Ga2Te5 (digallium pentatelluride) (space group Cmc21), uniaxial [100] strain of +1.6%
functional: HSE06+D3
longest distance from Ga to its first shell of neighbours: 2.688 Å

GaIn3N2Sb2 (space group Pm), uniaxial [001] strain of +1.2%
functional: r²SCAN
longest distance from Ga to its first shell of neighbours: 1.960 Å
mean transverse strain: -0.202 %

zirconium gallium nitride (Zr3GaN) (space group Cmcm), uniaxial [001] strain of -2%
functional: r²SCAN
longest distance from Ga to its first shell of neighbours: 2.934 Å
mean transverse strain: 0.549 %

thallium gallium aluminum antimonide (Tl3GaAlSb5) (space group Imm2)
functional: r²SCAN
longest distance from Ga to its first shell of neighbours: 2.707 Å

Ga2Al8P4Sb5As (space group C2), biaxial ε_∥ = +1%, (001) plane
functional: HSE
longest distance from Ga to its first shell of neighbours: 2.620 Å
strain normal to the (001) plane: -0.899 %

Cu12Ga3Ge (space group Fmm2)
functional: r²SCAN
longest distance from Ga to its first shell of neighbours: 2.628 Å

In3Ga3NP4As (space group P1), biaxial ε_∥ = +1.5%, (010) plane
functional: HSE
longest distance from Ga to its first shell of neighbours: 2.426 Å
strain normal to the (010) plane: -1.066 %

aluminum gallium telluride (AlGaTe2) (space group Cm), biaxial ε_∥ = +1.5%, (001) plane
functional: HSE06+D3
longest distance from Ga to its first shell of neighbours: 2.720 Å
strain normal to the (001) plane: -0.993 %